Calculated properties

When Cd$_{3}$Mg$_{2}$SeS$_{4}$ in No. 119 is calculated with HSE06 hybrid DFT, the computed bandgap energy is 2.68 eV.
We ran r2SCAN meta-GGA on Al$_{4}$CdO$_{7}$ in No. 15 and found that its shear modulus μ is 50 GPa and its Young's modulus is 134 GPa.
We ran phonons at Γ and the response to a field (r²SCAN) on orthorhombic perovskite SnCdO$_{3}$ and found that its static dielectric constant ε$_{s}$ (AMSET input) is 25.4 and its effective polar optical phonon energy ħω_po is 49 meV.
When the (213) facet of RuSrO$_{4}$ in No. 88 is calculated with r2SCAN meta-GGA, the surface energy per unit area is 0.59 J/m^2.
We ran TASK on TiTbO$_{3}$F in No. 14 (remark: 4f levels left out) and found that its computed TASK band gap indirectness (E$_{dir}$ − E$_{g}$) is 0.08 eV.
When the (211) facet of MnU in No. 227 is calculated with DFT (PBEsol), the surface energy per unit area is 2.33 J/m^2.
When OsLa$_{2}$NaO$_{6}$ in No. 14 is calculated with r2SCAN meta-GGA, the mass per unit volume is 7.24 g/cm^3, the energy above the convex hull of competing phases is -37 meV per atom and the atomisation energy per atom is 6.06 eV/atom.
We ran r²SCAN with independent particles and HSE06's gap on SnCdCu$_{2}$Se$_{2}$S$_{2}$ in No. 5 and found that its difference in optical absorption threshold between polarizations is 0.03 eV and its electronic contribution to the relative permittivity at the independent-particle level is 8.48.
When ordered Mg$_{0.25}$Zn$_{0.75}$O in No. 31 is calculated with r2SCAN meta-GGA, the high-frequency dielectric constant ε$_{∞}$ (r2SCAN) is 3.77.
When YCu2 in Imma is calculated with isotropic Eliashberg theory in r²SCAN, the T$_{c}$ (iso. Eliashberg, r2SCAN, incl. any SOC correction) is 0.7 K.
When Zr$_{4}$BN$_{3}$ in No. 166 (spin-orbit: if heavy) is calculated with linear response in r²SCAN, the electron-phonon coupling constant is 0.77.
We ran r2SCAN meta-GGA on InCuSeS in No. 24 and found that its mass per unit volume is 5.26 g/cm^3, its energy above the convex hull of competing phases is 5 meV per atom and its atomisation energy per atom is 3.54 eV/atom.
We ran r²SCAN+rVV10 on the (100) facet of Zr$_{3}$SiO$_{8}$ in No. 121 and found that its surface energy per unit area is 1.74 J/m^2.
When Na$_{2}$N$_{2}$F in No. 166 is calculated with r²SCAN+rVV10, the Drude plasma frequency for E ∥ a is 2.83 eV, the plasma energy along the b direction is 2.83 eV, the plasma frequency for light polarized along c is 0.53 eV and the maximum plasma frequency over all directions is 2.83 eV.
When Sn$_{2}$Pt$_{7}$Tm in No. 139 is calculated with r2SCAN meta-GGA (remark: 4f moments left out), the net magnetization is 0.00 Bohr magnetons per atom.
We ran PBEsol-1/2 on Sb 5p and Te 5p on GaCdSbTe in No. 160 (shells: Sb 5p Te 5p) and found that its minimum direct gap minus band gap in PBEsol-1/2 on Sb 5p and Te 5p is 0.00 eV.